Simulation summary

amorphous In-Ga-Zn oxide (In:Ga:Zn = 2:1:3), O atom (bonded to 3 In and 2 Zn at 2.09 to 2.44 Å), defect-free, quenched sample 1 | LAK on r2SCAN geometries (remark: such values missed their lab check; a learned potential made the glass; the sign means little, as η is near 1) | ¹⁷O quadrupole coupling C_Q (eQV_zz/h) 0.78 MHz
amorphous InGaZnO_x (In/Ga/Zn molar ratio 2/1/2), O atom (bonded to 3 In and 1 Zn; 3.92 Å from the defect) at interstitial H (charge -1; as H on metal; nearest metals In at 1.8 Å, In at 2.0 Å, In at 3.0 Å, Ga at 3.0 Å and Zn at 3.2 Å) | HSE06 on r2SCAN geometries (remark: such values missed their lab check; a learned potential made the glass; usually not the lowest form at this charge) | ¹⁷O quadrupole coupling C_Q (eQV_zz/h) 4.03 MHz
low-density amorphous InGaZnO4 (5.53 g/cm³), O atom (bonded to 3 Ga; 2.35 Å from the defect) at interstitial H (charge -1; as H on metal; nearest metals Ga at 1.5 Å, Ga at 2.5 Å, Zn at 2.8 Å, Ga at 3.3 Å and Ga at 3.4 Å) | r2SCAN meta-GGA (remark: such values missed their lab check; a learned potential made the glass; usually not the lowest form at this charge; includes a lasting rearrangement of the glass) | ¹⁷O quadrupole coupling C_Q (eQV_zz/h) 6.33 MHz | asymmetry η_Q of the quadrupole coupling tensor 0.27
amorphous InGaZnO_x (In/Ga/Zn molar ratio 4/2/3), O atom (bonded to 2 In, 1 Ga and 1 Zn; 2.60 Å from the defect) at interstitial H (charge -1; as H on metal; nearest metals In at 1.8 Å, Zn at 1.8 Å, Ga at 2.8 Å, In at 2.9 Å and Zn at 3.0 Å) | HSE06 on r2SCAN geometries (remark: such values missed their lab check; a learned potential made the glass; usually not the lowest form at this charge) | ¹⁷O quadrupole coupling C_Q (eQV_zz/h) 2.59 MHz
amorphous In-Ga oxide (In:Ga = 3:1), O atom (bonded to 4 In; 2.64 Å from the defect) at interstitial H (charge -1; as H on metal; nearest metals In at 1.9 Å, In at 2.0 Å, In at 3.2 Å, In at 3.4 Å and In at 3.5 Å) | r2SCAN meta-GGA (remark: such values missed their lab check; a learned potential made the glass; usually not the lowest form at this charge) | ¹⁷O quadrupole coupling C_Q (eQV_zz/h) 2.38 MHz | asymmetry η_Q of the quadrupole coupling tensor 0.28
amorphous In-Ga-Zn oxide (In:Ga:Zn = 5:1:6), O atom (bonded to 1 In and 3 Zn; 3.69 Å from the defect) at an O vacancy (charge +2; the missing O was bonded to 4 In; nearest metals In at 1.8 Å, In at 2.2 Å, In at 2.2 Å, In at 2.8 Å and In at 3.6 Å) | LAK on r2SCAN geometries (remark: such values missed their lab check; a learned potential made the glass; includes a lasting rearrangement of the glass; the sign means little, as η is near 1) | ¹⁷O quadrupole coupling C_Q (eQV_zz/h) 1.87 MHz
amorphous Ga2O3, O atom (bonded to 3 Ga; 2.90 Å from the defect) at an O vacancy (charge 0; the missing O was bonded to 4 Ga; nearest metals Ga at 1.4 Å, Ga at 2.0 Å, Ga at 2.1 Å, Ga at 2.2 Å and Ga at 3.4 Å) | HSE06 on r2SCAN geometries (remark: such values missed their lab check; a learned potential made the glass) | ¹⁷O quadrupole coupling C_Q (eQV_zz/h) 5.01 MHz
amorphous indium zinc oxide with an atomic In:Zn ratio of 1:2, O atom (bonded to 4 Zn at 1.95 to 2.03 Å), pristine structure from quench run 2 | HSE06 on r2SCAN geometries (remark: such values missed their lab check; a learned potential made the glass) | ¹⁷O quadrupole coupling C_Q (eQV_zz/h) 2.44 MHz
amorphous In-Ga oxide (In:Ga = 1:1), O atom (bonded to 3 In and 1 Ga; 3.43 Å from the defect) at interstitial H (charge +1; as a hydroxyl; nearest metals Ga at 2.4 Å, In at 2.6 Å, Ga at 2.9 Å, In at 3.0 Å and In at 3.2 Å) | r2SCAN meta-GGA (remark: such values missed their lab check; a learned potential made the glass) | ¹⁷O quadrupole coupling C_Q (eQV_zz/h) 3.38 MHz | asymmetry η_Q of the quadrupole coupling tensor 0.42
amorphous InGaZnO_x (In/Ga/Zn molar ratio 1/1/2), O atom (bonded to 1 Ga and 2 Zn at 1.85 to 1.97 Å), pristine structure from quench run 1 | HSE06 on r2SCAN geometries (remark: such values missed their lab check; a learned potential made the glass; the sign means little, as η is near 1) | ¹⁷O quadrupole coupling C_Q (eQV_zz/h) -4.23 MHz
amorphous In-Zn oxide (In:Zn = 1:1), O atom (bonded to 4 In at 2.16 to 2.22 Å), defect-free, quenched sample 1 | HSE06 on r2SCAN geometries (remark: such values missed their lab check; a learned potential made the glass) | ¹⁷O quadrupole coupling C_Q (eQV_zz/h) -0.92 MHz
amorphous In-Ga-Zn oxide (In:Ga:Zn = 1:2:1), O atom (bonded to 1 In, 1 Ga and 1 Zn; 3.73 Å from the defect) at interstitial H (charge +1; as a hydroxyl; nearest metals Ga at 2.4 Å, Ga at 2.4 Å, Zn at 2.4 Å, Ga at 2.7 Å and Zn at 2.8 Å) | HSE06 on r2SCAN geometries (remark: such values missed their lab check; a learned potential made the glass) | ¹⁷O quadrupole coupling C_Q (eQV_zz/h) 5.81 MHz
amorphous InGaZnO_x (In/Ga/Zn molar ratio 2/3/1), O atom (bonded to 1 In, 2 Ga and 1 Zn at 1.83 to 2.37 Å), pristine structure from quench run 1 | r2SCAN meta-GGA (remark: such values missed their lab check; a learned potential made the glass) | ¹⁷O quadrupole coupling C_Q (eQV_zz/h) 4.16 MHz | asymmetry η_Q of the quadrupole coupling tensor 0.63
amorphous InGaZnO_x (In/Ga/Zn molar ratio 1/3/2), O atom (bonded to 1 In, 1 Ga and 1 Zn; 3.21 Å from the defect) (the lower in coupling of 2 such) at an O vacancy (charge +2; the missing O was bonded to 2 Ga and 1 Zn; nearest metals Ga at 2.3 Å, Zn at 2.7 Å, Ga at 3.2 Å, Ga at 3.4 Å and Zn at 3.5 Å) | LAK on r2SCAN geometries (remark: such values missed their lab check; a learned potential made the glass) | ¹⁷O quadrupole coupling C_Q (eQV_zz/h) 3.84 MHz
amorphous InGaZnO_x (In/Ga/Zn molar ratio 2/1/1), O atom (bonded to 3 In and 1 Zn; 3.35 Å from the defect) at an O vacancy (charge 0; the missing O was bonded to 2 In, 1 Ga and 1 Zn; nearest metals Zn at 1.4 Å, In at 2.3 Å, In at 2.4 Å, Ga at 2.4 Å and Zn at 3.5 Å) | HSE06 on r2SCAN geometries (remark: such values missed their lab check; a learned potential made the glass; it may ionize in a larger cell; the sign means little, as η is near 1) | ¹⁷O quadrupole coupling C_Q (eQV_zz/h) 2.70 MHz
amorphous InGaZnO_x (In/Ga/Zn molar ratio 3/1/1), O atom (bonded to 3 In; 3.06 Å from the defect) at an O vacancy (charge 0; the missing O was bonded to 4 In; nearest metals In at 1.9 Å, In at 2.0 Å, In at 2.6 Å, In at 2.6 Å and In at 3.6 Å) | HSE06 on r2SCAN geometries (remark: such values missed their lab check; a learned potential made the glass) | ¹⁷O quadrupole coupling C_Q (eQV_zz/h) 5.47 MHz